{"formula": "SnScBa", "sg": "P4/nmm", "case": "(100)-oriented surface, film thickness 5.0 Å", "xc": "PBEsol", "vacuum work function [eV]": 2.56}
{"formula": "Sn₂ZnLu", "sg": "P4/nmm", "case": "(100)-oriented surface, film thickness 6.4 Å", "xc": "LDA", "vacuum work function [eV]": 4.50}